Calculated properties

## La2Pt3Si [#25]
r²SCAN+rVV10 results
surface energy γ of the lowest-energy face in its most stable termination: 1.24 J/m^2

## Zr4AlC3 [P63/mmc]
DFT (r2SCAN) results
total magnetic moment per atom: 0.00 μB/atom